Simulation summary

| Compound | System | Functional | Remark | Result |
|---|---|---|---|---|
| amorphous sp²-bonded BN | one Kr atom, at one cell's bottleneck, in a ring of 9 B and 9 N atoms, centred 2.07 Å from the nearest atom of the undisturbed glass, closest contact Kr to N 2.60 Å | r²SCAN+rVV10 | not checked against measurements; the glass is a bond-switching model; bonds of the glass change | activation energy of permeability (peak of the lowest-barrier path across the glass, gas-phase reference) 2.08 eV; Ea for diffusion (highest transition state on the easiest route through the glass vs. the most stable site) 2.05 eV; ΔZPE (permeation barrier) 0.02 eV |
| 3C-SiC (F-43m) with In on 3.7% of the Si sites (1.8×10²¹ cm⁻³) | periodic array of neutral dopants, at the undoped r2SCAN lattice, no spin-orbit coupling | TASK on r²SCAN geometries | not checked against measurements; its carriers are neither clearly free nor bound; the valence band edge is ill-defined | shift of the lowest minority-spin VBM-derived level upon doping -0.292 eV; VBM spectral weight in the lowest of its split levels (minority spin) 52 %; doping-induced valence-band-edge shift ΔEv for the second-lowest split component (minority spin) 0.488 eV; minority-spin spectral weight of the second-lowest level of the split valence band edge 44 % |
| the gas-phase dissociative electron attachment e⁻ + ZrOBr2 → ZrOBr⁻ + Br | - | B2GP-PLYP-D3(BJ)//ωB97X-D3(BJ) | not checked against measurements | thermodynamic threshold energy at 0 K 2.97 eV |
| zinc-blende gallium antimonide | Te incorporated on the Sb sublattice, μi = μi(pure element) for every species | r²SCAN+rVV10 with HSE06 band edges | an unsure finite-size correction; not checked against measurements | defect formation energy at mid-gap 0.08 eV; defect charge state q (EF at midgap) 1 e |